Relaxed structures from a DFT study of N on O's site next to O on N's site in Si2N2O (Cmc21)

They can include metastable forms and reference structures, such as a clean host or a free molecule. Learned potentials proposed many of the starting structures, and made any amorphous part.

A periodic cell (64 N, 32 O and 64 Si atoms, charge +1, net moment 1 μB), relaxed in HSE06:
160
Lattice="-4.4433 -8.2584 -9.7141 4.4433 8.2584 -9.7141 13.33 2.7528 0" pbc="T T T"
N 1.956 -0.675 -17.754
N 6.393 2.068 -17.756
N 11.379 2.074 -17.749
O 8.887 1.141 -17.237
O 13.327 3.897 -17.23
Si 1.571 0.831 -16.998
Si 7.316 0.829 -16.997
Si 10.46 0.828 -16.996
Si 11.754 3.582 -16.996
N 2.491 -2.07 -15.329
N 1.949 0.685 -15.326
N 6.934 0.676 -15.328
N 10.834 0.68 -15.32
N 2.494 3.441 -15.333
N 6.387 3.432 -15.328
N 11.373 3.433 -15.318
O -0.003 -1.155 -14.779
O 8.885 -1.147 -14.806
O 4.442 1.605 -14.821
O 8.874 4.361 -14.828
Si 1.574 -0.821 -14.57
Si 7.313 -0.829 -14.569
Si 10.459 -0.835 -14.574
Si 2.874 1.933 -14.582
Si 6.013 1.923 -14.574
Si 11.756 1.923 -14.573
Si 7.302 4.68 -14.576
Si 10.439 4.681 -14.591
N 2.491 -3.441 -12.9
N 6.392 -3.434 -12.899
N 1.979 -0.681 -12.9
N 6.925 -0.683 -12.901
N 10.835 -0.691 -12.898
N 2.521 2.094 -12.902
N 6.387 2.073 -12.901
N 11.338 2.065 -12.886
N 6.951 4.827 -12.899
N 10.772 4.828 -12.888
N 15.286 7.585 -12.9
N 13.325 3.815 -12.453
O 0 -4.362 -12.379
O 4.441 -1.619 -12.358
O 8.872 1.136 -12.377
O 4.458 3.925 -12.377
O 8.877 6.684 -12.352
Si 11.697 3.582 -12.212
Si -1.569 -4.688 -12.143
Si 1.573 -4.686 -12.142
Si 2.871 -1.944 -12.136
Si 6.016 -1.931 -12.136
Si 1.652 0.83 -12.143
Si 7.294 0.822 -12.143
Si 10.431 0.796 -12.15
Si 2.889 3.603 -12.139
Si 6.025 3.583 -12.146
Si 7.302 6.339 -12.142
Si 10.442 6.358 -12.145
N -1.948 -4.821 -10.47
N 1.953 -4.837 -10.471
N 6.931 -4.826 -10.466
N 2.454 -2.086 -10.472
N 6.4 -2.077 -10.467
N 2.015 0.682 -10.472
N 6.937 0.677 -10.47
N 10.83 0.69 -10.476
N 2.507 3.441 -10.469
N 6.408 3.429 -10.476
O 11.292 3.417 -10.487
N 6.937 6.186 -10.467
N 10.87 6.159 -10.481
N 11.371 8.923 -10.473
N 15.281 8.941 -10.467
O -0.003 -6.654 -9.95
O 4.437 -3.881 -9.955
O 8.887 -1.135 -9.953
O -0.015 -1.002 -9.997
O 8.888 4.335 -9.972
O 13.341 7.103 -9.955
O 4.463 1.625 -9.947
O 4.444 7.115 -9.946
Si -1.575 -6.334 -9.713
Si 1.57 -6.341 -9.712
Si 2.862 -3.587 -9.71
Si 6.012 -3.581 -9.71
Si 1.594 -0.804 -9.72
Si 7.31 -0.829 -9.711
Si 10.455 -0.838 -9.709
Si 2.897 1.941 -9.706
Si 6.032 1.928 -9.711
Si 11.754 1.876 -9.695
Si 7.299 4.679 -9.715
Si 10.409 4.73 -9.686
Si 6.015 7.435 -9.71
Si 11.777 7.433 -9.71
Si 14.915 7.434 -9.71
Si 16.201 10.186 -9.708
N 11.359 2.094 -8.063
N 10.855 4.824 -8.056
N -1.959 -6.179 -8.044
N 2.49 -3.436 -8.04
N 6.387 -3.433 -8.035
N 1.937 -0.684 -8.045
N 6.936 -0.681 -8.039
N 10.849 -0.666 -8.048
N 2.499 2.076 -8.039
N 6.403 2.077 -8.041
N 6.943 4.824 -8.044
N 11.385 7.575 -8.044
N 15.284 7.58 -8.037
O 0 -4.36 -7.534
O 4.437 -1.602 -7.522
O 8.884 1.148 -7.531
O 4.448 3.9 -7.525
O 13.333 3.896 -7.537
O 8.893 6.629 -7.539
Si -1.57 -4.675 -7.288
Si 1.571 -4.682 -7.286
Si 2.865 -1.928 -7.286
Si 6.01 -1.922 -7.286
Si 1.581 0.83 -7.286
Si 7.31 0.827 -7.284
Si 10.448 0.828 -7.282
Si 2.876 3.584 -7.281
Si 6.019 3.58 -7.283
Si 11.769 3.585 -7.273
Si 7.313 6.334 -7.285
Si 10.465 6.342 -7.28
N 2.484 -2.071 -5.616
N 6.391 -2.071 -5.61
N 1.949 0.681 -5.616
N 6.938 0.68 -5.613
N 10.837 0.686 -5.619
N 2.496 3.432 -5.611
N 6.394 3.432 -5.613
N 11.374 3.432 -5.617
N 10.843 6.18 -5.617
O -0.006 -1.138 -5.105
O 8.89 -1.143 -5.094
O 4.444 1.605 -5.098
O 8.885 4.365 -5.1
Si 1.567 -0.826 -4.859
Si 7.317 -0.826 -4.861
Si 10.463 -0.823 -4.857
Si 2.872 1.922 -4.857
Si 6.015 1.924 -4.857
Si 11.755 1.927 -4.852
Si 7.311 4.678 -4.858
Si 10.455 4.678 -4.852
N 1.938 -0.681 -3.186
N 6.942 -0.687 -3.185
N 2.493 2.067 -3.185
N 6.39 2.065 -3.185
N 11.376 2.076 -3.184
O 8.886 1.142 -2.662
O 13.326 3.902 -2.663
Si 1.567 0.828 -2.427
Si 7.315 0.827 -2.429
Si 10.46 0.832 -2.424
Si 11.755 3.582 -2.423
N 1.949 0.681 -0.757

A periodic cell (64 N, 32 O and 64 Si atoms), relaxed in HSE06:
160
Lattice="-4.4433 -8.2584 -9.7141 4.4433 8.2584 -9.7141 13.33 2.7528 0" pbc="T T T"
N 6.405 2.078 -17.762
N 11.377 2.073 -17.754
N 1.95 -0.681 -17.748
O 8.884 1.137 -17.247
O 13.329 3.899 -17.235
Si 1.571 0.83 -16.998
Si 7.313 0.824 -16.996
Si 10.457 0.827 -17.002
Si 11.752 3.585 -17.003
N 2.469 -2.078 -15.308
N 1.951 0.677 -15.326
N 6.935 0.674 -15.328
N 10.827 0.685 -15.329
N 2.489 3.427 -15.326
N 6.397 3.427 -15.329
N 11.368 3.441 -15.331
O 8.893 -1.151 -14.855
O -0.019 -1.139 -14.863
O 4.444 1.617 -14.816
O 8.88 4.37 -14.815
Si 1.541 -0.818 -14.569
Si 7.324 -0.834 -14.561
Si 10.453 -0.825 -14.58
Si 2.873 1.919 -14.568
Si 6.018 1.917 -14.567
Si 11.745 1.933 -14.581
Si 7.306 4.676 -14.571
Si 10.451 4.686 -14.576
O 2.391 -3.444 -12.928
N 6.469 -3.433 -12.897
N 1.824 -0.705 -12.884
N 7.027 -0.691 -12.885
N 10.825 -0.674 -12.904
N 2.486 2.057 -12.898
N 6.399 2.066 -12.898
N 11.396 2.077 -12.903
N 6.932 4.821 -12.898
N 10.821 4.831 -12.903
N 15.282 7.57 -12.896
N 4.44 -1.615 -12.558
O -0.006 -4.333 -12.395
O 8.901 1.196 -12.37
O 4.442 3.881 -12.381
O 13.307 3.955 -12.361
O 8.883 6.654 -12.373
Si 5.993 -1.911 -12.168
Si -1.592 -4.67 -12.146
Si 1.53 -4.713 -12.128
Si 2.926 -1.793 -12.122
Si 1.538 0.831 -12.14
Si 7.333 0.822 -12.143
Si 10.462 0.84 -12.144
Si 2.868 3.566 -12.142
Si 6.017 3.569 -12.141
Si 11.743 3.591 -12.142
Si 7.312 6.326 -12.14
Si 10.455 6.337 -12.142
N -1.948 -4.822 -10.473
N 1.972 -4.821 -10.492
N 6.94 -4.829 -10.468
N 2.449 -2.088 -10.492
N 6.406 -2.072 -10.476
N 1.948 0.672 -10.475
N 6.947 0.685 -10.468
N 10.842 0.679 -10.473
N 2.488 3.423 -10.471
N 6.389 3.432 -10.466
N 11.359 3.434 -10.473
N 6.931 6.182 -10.468
N 10.837 6.188 -10.472
N 11.384 8.939 -10.474
N 15.289 8.933 -10.469
O 0.013 -6.621 -9.963
O 4.446 -3.895 -9.948
O -0.016 -1.133 -9.947
O 8.892 -1.141 -9.941
O 4.444 1.605 -9.937
O 8.88 4.369 -9.943
O 4.447 7.121 -9.944
O 13.33 7.117 -9.948
Si -1.565 -6.328 -9.712
Si 1.588 -6.332 -9.714
Si 2.881 -3.566 -9.719
Si 6.025 -3.568 -9.727
Si 1.556 -0.831 -9.715
Si 7.311 -0.833 -9.723
Si 10.461 -0.824 -9.711
Si 2.869 1.916 -9.714
Si 6.02 1.92 -9.713
Si 11.742 1.931 -9.711
Si 7.306 4.677 -9.709
Si 10.453 4.683 -9.711
Si 6.02 7.43 -9.708
Si 11.756 7.428 -9.711
Si 14.906 7.427 -9.714
Si 16.201 10.186 -9.711
N 2.486 -3.43 -8.05
N -1.947 -6.187 -8.042
N 6.393 -3.43 -8.047
N 1.945 -0.681 -8.046
N 6.932 -0.677 -8.045
N 10.846 -0.679 -8.04
N 2.484 2.071 -8.043
N 6.398 2.077 -8.035
N 11.369 2.077 -8.04
N 6.932 4.828 -8.033
N 10.833 4.83 -8.041
N 11.366 7.58 -8.044
N 15.283 7.577 -8.042
O 0.002 -4.367 -7.523
O 4.438 -1.608 -7.522
O 8.889 1.14 -7.52
O 4.441 3.891 -7.518
O 13.321 3.893 -7.507
O 8.88 6.643 -7.494
Si -1.571 -4.679 -7.281
Si 1.576 -4.678 -7.284
Si 2.865 -1.925 -7.286
Si 6.014 -1.924 -7.293
Si 1.566 0.826 -7.284
Si 7.317 0.824 -7.291
Si 10.463 0.826 -7.281
Si 2.866 3.577 -7.286
Si 6.013 3.582 -7.285
Si 11.744 3.582 -7.277
Si 7.306 6.335 -7.274
Si 10.459 6.332 -7.272
N 2.481 -2.077 -5.617
N 6.39 -2.066 -5.617
N 1.96 0.68 -5.615
N 6.944 0.685 -5.614
N 10.842 0.675 -5.61
N 2.5 3.435 -5.611
N 6.39 3.446 -5.599
N 11.348 3.429 -5.613
N 10.842 6.178 -5.608
O -0.002 -1.125 -5.099
O 8.886 -1.144 -5.09
O 4.451 1.613 -5.085
O 8.873 4.335 -4.988
Si 1.573 -0.826 -4.857
Si 7.313 -0.827 -4.86
Si 10.461 -0.831 -4.854
Si 2.873 1.927 -4.858
Si 6.024 1.923 -4.864
Si 11.752 1.93 -4.854
Si 7.317 4.689 -4.871
Si 10.467 4.687 -4.818
N 1.964 -0.683 -3.188
N 6.928 -0.671 -3.188
N 2.508 2.074 -3.182
N 6.419 2.093 -3.192
N 11.394 2.066 -3.179
O 8.898 1.143 -2.668
O 13.359 3.876 -2.645
Si 1.597 0.819 -2.422
Si 7.33 0.825 -2.427
Si 10.475 0.823 -2.427
Si 11.782 3.578 -2.422
N 1.978 0.673 -0.752

A periodic cell (64 N, 32 O and 64 Si atoms, charge -2), relaxed in HSE06:
160
Lattice="-4.4433 -8.2584 -9.7141 4.4433 8.2584 -9.7141 13.33 2.7528 0" pbc="T T T"
N 1.948 -0.684 -17.776
N 6.407 2.068 -17.76
N 11.374 2.079 -17.759
O 13.321 3.895 -17.266
O 8.892 1.136 -17.222
Si 1.57 0.83 -17.016
Si 7.316 0.824 -16.997
Si 10.471 0.826 -16.995
Si 11.747 3.592 -17.004
N 2.476 -2.094 -15.368
N 1.963 0.681 -15.369
N 6.927 0.68 -15.329
N 10.862 0.689 -15.331
N 2.483 3.411 -15.312
N 6.39 3.426 -15.33
N 11.374 3.447 -15.339
O 0.019 -1.118 -14.792
O 8.896 -1.115 -14.787
O 4.432 1.611 -14.767
O 8.873 4.36 -14.823
Si 1.613 -0.815 -14.59
Si 7.315 -0.82 -14.564
Si 10.478 -0.806 -14.559
Si 6.005 1.923 -14.562
Si 11.772 1.949 -14.569
Si 7.302 4.687 -14.59
Si 10.445 4.671 -14.55
Si 2.838 1.896 -14.5
N 2.136 -0.63 -13.009
N 2.494 -3.432 -12.909
N 6.405 -3.423 -12.896
N 6.933 -0.672 -12.894
N 10.871 -0.659 -12.895
N 2.431 2.012 -12.855
N 6.441 2.074 -12.902
N 11.331 2.119 -12.937
N 6.917 4.83 -12.913
N 10.777 4.803 -12.873
N 15.289 7.562 -12.891
O 13.28 4.138 -12.62
O 0.013 -4.395 -12.39
O 4.43 3.841 -12.388
O 8.875 6.668 -12.369
O 4.447 -1.665 -12.255
O 8.933 1.106 -12.274
Si 6.007 3.571 -12.15
Si 7.304 6.333 -12.155
Si -1.563 -4.674 -12.147
Si 1.592 -4.677 -12.146
Si 2.834 -1.906 -12.122
Si 6.028 -1.922 -12.116
Si 1.334 0.644 -12.058
Si 7.345 0.828 -12.123
Si 10.541 0.856 -12.102
Si 2.839 3.5 -12.143
Si 11.825 3.581 -12.137
Si 10.448 6.313 -12.135
O 0.284 -0.664 -11.385
N -1.938 -4.826 -10.476
N 1.968 -4.835 -10.476
N 6.898 -4.825 -10.468
N 2.327 -2.066 -10.481
N 6.477 -2.078 -10.463
N 6.929 0.677 -10.462
N 11.051 0.699 -10.465
N 6.403 3.426 -10.479
N 6.928 6.176 -10.481
N 10.835 6.182 -10.462
N 11.382 8.93 -10.472
N 15.276 8.941 -10.465
N 1.882 0.738 -10.407
N 2.522 3.449 -10.45
N 11.48 3.448 -10.446
O 4.415 -3.792 -9.968
O 8.909 4.353 -9.969
O 4.435 7.14 -9.967
O 0.009 -6.652 -9.943
O 8.952 -1.031 -9.942
Si 1.156 -0.801 -9.87
O 4.443 1.616 -9.938
O 13.337 7.12 -9.938
Si -1.567 -6.329 -9.719
Si 1.587 -6.332 -9.718
Si 5.998 -3.558 -9.712
Si 2.817 -3.518 -9.729
Si 7.36 -0.813 -9.701
Si 10.548 -0.77 -9.712
Si 2.853 1.912 -9.708
Si 6.009 1.922 -9.713
Si 12.095 1.941 -9.682
Si 10.498 4.645 -9.718
Si 7.335 4.665 -9.732
Si 6.016 7.429 -9.729
Si 11.76 7.421 -9.714
Si 14.919 7.424 -9.712
Si 16.186 10.19 -9.716
N -1.962 -6.182 -8.057
N 1.85 -0.692 -8.078
N 6.951 4.816 -8.062
N 2.477 -3.433 -8.047
N 6.369 -3.429 -8.039
N 6.942 -0.69 -8.034
N 10.876 -0.671 -8.029
N 2.507 2.073 -8.022
N 6.406 2.069 -8.042
N 11.395 2.089 -8.025
N 10.826 4.824 -8.033
N 11.383 7.577 -8.041
N 15.293 7.582 -8.038
O 0 -4.399 -7.515
O 4.411 -1.595 -7.532
O 8.897 1.127 -7.513
O 4.455 3.904 -7.509
O 13.32 3.965 -7.482
O 8.888 6.66 -7.527
Si -1.575 -4.692 -7.264
Si 1.58 -4.681 -7.289
Si 2.805 -1.883 -7.339
Si 5.98 -1.919 -7.282
Si 1.56 0.804 -7.32
Si 7.324 0.821 -7.281
Si 10.489 0.847 -7.29
Si 2.876 3.574 -7.282
Si 6.028 3.578 -7.29
Si 11.758 3.579 -7.275
Si 7.313 6.327 -7.307
Si 10.46 6.329 -7.289
N 2.478 -2.07 -5.635
N 6.372 -2.074 -5.609
N 1.949 0.683 -5.625
N 6.928 0.672 -5.613
N 10.834 0.674 -5.602
N 2.495 3.445 -5.607
N 6.412 3.423 -5.62
N 11.373 3.437 -5.596
N 10.845 6.191 -5.612
O -0.008 -1.138 -5.078
O 8.879 -1.139 -5.093
O 4.441 1.62 -5.085
O 8.89 4.38 -5.091
Si 1.571 -0.823 -4.876
Si 7.305 -0.84 -4.854
Si 2.859 1.927 -4.868
Si 6.019 1.924 -4.857
Si 11.747 1.923 -4.853
Si 7.311 4.686 -4.861
Si 10.46 -0.842 -4.847
Si 10.464 4.686 -4.85
N 1.946 -0.676 -3.196
N 6.924 -0.691 -3.183
N 2.477 2.08 -3.193
N 6.409 2.067 -3.189
N 11.37 2.07 -3.177
O 8.89 1.123 -2.664
O 13.322 3.889 -2.641
Si 1.572 0.828 -2.436
Si 7.315 0.813 -2.431
Si 10.467 0.805 -2.427
Si 11.743 3.578 -2.422
N 1.965 0.677 -0.768

A periodic cell (64 N, 32 O and 64 Si atoms, charge +1, net moment 1 μB), relaxed in DD-r2SCAN (31.1% exact exchange):
160
Lattice="-4.4162 -8.2106 -9.6588 4.4162 8.2106 -9.6588 13.2486 2.7369 0" pbc="T T T"
N 1.94 -0.673 -17.652
N 6.35 2.054 -17.654
N 11.316 2.061 -17.647
O 8.835 1.136 -17.144
O 13.246 3.877 -17.134
Si 1.561 0.828 -16.901
Si 7.273 0.825 -16.901
Si 10.397 0.824 -16.9
Si 11.683 3.563 -16.899
N 2.481 -2.055 -15.241
N 1.934 0.683 -15.238
N 6.899 0.674 -15.24
N 10.764 0.678 -15.232
N 2.487 3.423 -15.244
N 6.343 3.414 -15.24
N 11.308 3.415 -15.229
O 8.82 4.334 -14.752
O -0.002 -1.146 -14.699
O 8.832 -1.144 -14.725
O 4.417 1.593 -14.743
Si 1.564 -0.817 -14.487
Si 7.27 -0.825 -14.487
Si 10.395 -0.831 -14.492
Si 2.86 1.921 -14.5
Si 5.977 1.911 -14.492
Si 11.685 1.912 -14.49
Si 7.259 4.653 -14.495
Si 10.373 4.654 -14.508
N 2.482 -3.422 -12.826
N 6.348 -3.416 -12.824
N 1.959 -0.679 -12.825
N 6.888 -0.681 -12.827
N 10.765 -0.688 -12.824
N 2.517 2.08 -12.827
N 6.344 2.059 -12.827
N 11.278 2.052 -12.81
N 6.917 4.798 -12.825
N 10.696 4.797 -12.813
N 15.189 7.54 -12.826
N 13.242 3.81 -12.375
O 0.001 -4.335 -12.313
O 4.414 -1.606 -12.29
O 8.819 1.132 -12.312
O 4.433 3.908 -12.311
O 8.823 6.652 -12.284
Si -1.558 -4.66 -12.075
Si 1.563 -4.658 -12.074
Si 2.854 -1.93 -12.068
Si 5.978 -1.918 -12.067
Si 1.648 0.827 -12.073
Si 7.251 0.818 -12.075
Si 10.369 0.793 -12.082
Si 2.875 3.583 -12.071
Si 5.99 3.564 -12.078
Si 11.618 3.563 -12.14
Si 7.259 6.305 -12.073
Si 10.377 6.322 -12.077
N -1.93 -4.791 -10.41
N 1.937 -4.807 -10.411
N 6.894 -4.796 -10.406
N 2.442 -2.072 -10.412
N 6.357 -2.062 -10.406
N 2.003 0.68 -10.411
N 6.902 0.676 -10.409
N 10.759 0.689 -10.415
N 2.499 3.424 -10.409
N 6.365 3.412 -10.416
O 11.223 3.399 -10.428
N 10.801 6.124 -10.421
N 6.9 6.153 -10.406
N 11.307 8.873 -10.413
N 15.184 8.892 -10.407
O -0.002 -6.618 -9.898
O 4.41 -3.859 -9.903
O 8.834 -1.131 -9.9
O -0.016 -0.99 -9.947
O 4.438 1.614 -9.894
O 8.834 4.309 -9.92
O 4.417 7.073 -9.894
O 13.262 7.06 -9.902
Si -1.563 -6.298 -9.658
Si 1.56 -6.305 -9.658
Si 2.845 -3.567 -9.656
Si 5.975 -3.56 -9.655
Si 1.583 -0.799 -9.666
Si 7.268 -0.825 -9.657
Si 10.392 -0.833 -9.655
Si 2.883 1.93 -9.651
Si 5.997 1.917 -9.656
Si 7.256 4.652 -9.661
Si 5.978 7.392 -9.655
Si 11.708 7.389 -9.656
Si 14.825 7.391 -9.656
Si 16.103 10.127 -9.654
Si 11.681 1.867 -9.642
Si 10.345 4.701 -9.632
N -1.941 -6.144 -7.997
N 2.481 -3.418 -7.994
N 6.343 -3.415 -7.989
N 1.92 -0.682 -7.999
N 6.9 -0.678 -7.993
N 10.779 -0.663 -8.001
N 2.49 2.062 -7.993
N 6.36 2.063 -7.994
N 11.296 2.081 -8.017
N 6.907 4.795 -7.997
N 10.784 4.794 -8.01
N 11.322 7.529 -7.998
N 15.187 7.534 -7.991
O 0.002 -4.333 -7.497
O 4.41 -1.59 -7.483
O 8.831 1.144 -7.493
O 4.422 3.88 -7.487
O 13.252 3.877 -7.499
O 8.84 6.594 -7.5
Si 1.562 -4.654 -7.246
Si -1.558 -4.647 -7.248
Si 2.849 -1.915 -7.246
Si 5.973 -1.91 -7.245
Si 1.571 0.826 -7.246
Si 7.268 0.824 -7.243
Si 10.385 0.825 -7.241
Si 2.861 3.564 -7.24
Si 5.982 3.561 -7.242
Si 11.699 3.566 -7.233
Si 7.27 6.299 -7.244
Si 10.401 6.306 -7.239
N 2.474 -2.057 -5.583
N 6.347 -2.057 -5.577
N 1.932 0.679 -5.583
N 6.902 0.678 -5.58
N 10.767 0.685 -5.586
N 2.488 3.414 -5.578
N 6.35 3.414 -5.58
N 11.31 3.415 -5.584
N 10.772 6.146 -5.585
O -0.005 -1.133 -5.081
O 8.837 -1.139 -5.07
O 4.418 1.593 -5.073
O 8.831 4.338 -5.076
Si 1.557 -0.821 -4.832
Si 7.275 -0.822 -4.834
Si 10.4 -0.819 -4.83
Si 2.856 1.91 -4.83
Si 5.979 1.912 -4.831
Si 11.684 1.915 -4.825
Si 7.267 4.651 -4.831
Si 10.391 4.65 -4.826
N 1.921 -0.679 -3.167
N 6.906 -0.686 -3.167
N 2.484 2.054 -3.166
N 6.347 2.051 -3.166
N 11.313 2.063 -3.165
O 8.833 1.137 -2.652
O 13.245 3.883 -2.652
Si 1.557 0.824 -2.414
Si 7.272 0.823 -2.416
Si 10.397 0.828 -2.411
Si 11.684 3.563 -2.41
N 1.933 0.679 -0.752

A periodic cell (64 N, 32 O and 64 Si atoms), relaxed in DD-r2SCAN (31.1% exact exchange):
160
Lattice="-4.4162 -8.2106 -9.6588 4.4162 8.2106 -9.6588 13.2486 2.7369 0" pbc="T T T"
N 6.362 2.064 -17.66
N 11.314 2.059 -17.652
N 1.934 -0.679 -17.647
O 8.831 1.132 -17.154
O 13.248 3.878 -17.141
Si 1.562 0.826 -16.902
Si 7.27 0.819 -16.9
Si 10.393 0.823 -16.907
Si 11.682 3.565 -16.908
N 2.458 -2.065 -15.22
N 1.934 0.674 -15.238
N 6.899 0.671 -15.24
N 10.756 0.682 -15.241
N 2.48 3.408 -15.238
N 6.354 3.408 -15.241
N 11.305 3.423 -15.244
O -0.019 -1.135 -14.785
O 8.84 -1.148 -14.775
O 4.418 1.605 -14.737
O 8.826 4.342 -14.735
Si 1.53 -0.815 -14.488
Si 7.282 -0.831 -14.479
Si 10.39 -0.822 -14.498
Si 2.857 1.906 -14.486
Si 5.982 1.904 -14.485
Si 11.675 1.921 -14.499
Si 7.263 4.648 -14.489
Si 10.387 4.658 -14.494
O 2.382 -3.423 -12.853
N 6.425 -3.416 -12.822
N 1.806 -0.705 -12.81
N 6.991 -0.69 -12.811
N 10.755 -0.673 -12.83
N 2.477 2.042 -12.824
N 6.356 2.051 -12.824
N 11.333 2.063 -12.829
N 6.895 4.791 -12.823
N 10.751 4.801 -12.829
N 15.185 7.523 -12.822
N 4.412 -1.602 -12.489
O -0.004 -4.305 -12.33
O 8.847 1.192 -12.304
O 4.415 3.859 -12.315
O 13.226 3.935 -12.295
O 8.83 6.618 -12.307
Si 1.521 -4.682 -12.06
Si -1.579 -4.642 -12.078
Si 5.957 -1.899 -12.1
Si 2.905 -1.787 -12.057
Si 1.528 0.826 -12.072
Si 7.29 0.818 -12.075
Si 10.398 0.836 -12.076
Si 2.853 3.545 -12.074
Si 5.98 3.548 -12.073
Si 11.673 3.571 -12.075
Si 7.269 6.29 -12.072
Si 10.391 6.301 -12.075
N -1.929 -4.792 -10.413
N 1.956 -4.792 -10.432
N 6.904 -4.8 -10.407
N 2.438 -2.077 -10.433
N 6.362 -2.059 -10.416
N 1.931 0.668 -10.414
N 6.912 0.683 -10.407
N 10.771 0.677 -10.413
N 2.479 3.404 -10.411
N 6.346 3.414 -10.406
N 11.296 3.416 -10.413
N 6.895 6.148 -10.407
N 10.767 6.154 -10.412
N 11.321 8.89 -10.414
N 15.191 8.883 -10.408
O 0.015 -6.586 -9.91
O 4.42 -3.875 -9.895
O -0.016 -1.129 -9.894
O 8.839 -1.138 -9.888
O 4.418 1.593 -9.884
O 8.826 4.341 -9.892
O 4.421 7.078 -9.892
O 13.249 7.073 -9.896
Si -1.553 -6.293 -9.658
Si 1.579 -6.296 -9.659
Si 2.865 -3.547 -9.664
Si 5.988 -3.548 -9.673
Si 1.546 -0.829 -9.661
Si 7.269 -0.829 -9.669
Si 10.397 -0.82 -9.657
Si 2.853 1.903 -9.66
Si 5.983 1.907 -9.658
Si 11.672 1.919 -9.657
Si 7.263 4.649 -9.655
Si 10.389 4.655 -9.657
Si 5.984 7.387 -9.654
Si 11.686 7.384 -9.657
Si 14.815 7.383 -9.66
Si 16.104 10.125 -9.656
N -1.929 -6.153 -7.996
N 2.477 -3.413 -8.004
N 6.349 -3.412 -8
N 1.929 -0.68 -7.999
N 6.896 -0.676 -7.999
N 10.776 -0.677 -7.994
N 2.475 2.056 -7.996
N 6.355 2.063 -7.989
N 11.306 2.063 -7.994
N 6.896 4.798 -7.986
N 10.762 4.799 -7.995
N 11.303 7.534 -7.998
N 15.186 7.531 -7.996
O 0.003 -4.34 -7.484
O 4.411 -1.597 -7.484
O 8.836 1.135 -7.481
O 4.415 3.87 -7.48
O 13.241 3.872 -7.468
O 8.826 6.607 -7.455
Si 5.977 -1.912 -7.252
Si 7.274 0.82 -7.25
Si -1.559 -4.652 -7.241
Si 1.567 -4.651 -7.243
Si 2.849 -1.914 -7.246
Si 1.557 0.821 -7.244
Si 10.399 0.821 -7.24
Si 2.85 3.556 -7.246
Si 5.976 3.561 -7.244
Si 11.673 3.562 -7.237
Si 7.263 6.299 -7.233
Si 10.396 6.296 -7.232
N 2.472 -2.063 -5.584
N 6.346 -2.052 -5.585
N 1.945 0.677 -5.582
N 6.908 0.683 -5.581
N 10.771 0.672 -5.577
N 2.492 3.417 -5.578
N 6.346 3.429 -5.567
N 11.283 3.41 -5.581
N 10.772 6.143 -5.576
O -0.001 -1.121 -5.075
O 8.833 -1.14 -5.065
O 4.426 1.601 -5.06
O 8.819 4.31 -4.959
Si 1.563 -0.822 -4.83
Si 7.27 -0.823 -4.833
Si 10.398 -0.828 -4.827
Si 2.858 1.914 -4.831
Si 5.988 1.912 -4.837
Si 11.682 1.917 -4.828
Si 7.273 4.662 -4.844
Si 10.403 4.659 -4.791
N 1.948 -0.681 -3.169
N 6.891 -0.668 -3.17
N 2.5 2.06 -3.164
N 6.378 2.082 -3.173
N 11.332 2.052 -3.16
O 8.845 1.137 -2.658
O 13.28 3.856 -2.635
Si 1.588 0.815 -2.41
Si 7.287 0.821 -2.414
Si 10.412 0.819 -2.414
Si 11.712 3.558 -2.409
N 1.962 0.671 -0.747
